Calculated properties

Compound & Space group & Method & Result \\
\hline
Sc4P3 & R-3m & r2SCAN+rVV10 & net magnetic moment μ 0.00 Bohr magnetons per atom \\
Mn4Fe7Ge4 & P-43m & PBE & calculated energy band gap 0.00 eV \\
BaSrGeO4 & Pnma & r2SCAN & theoretical density 5.46 g cm⁻³; energy relative to competing phases 6 meV/atom; cohesive energy of the solid 5.46 eV atom⁻¹ \\
SrSn2As2 & P-3m1 & HSE06 & net magnetic moment μ 0.00 Bohr magnetons per atom \\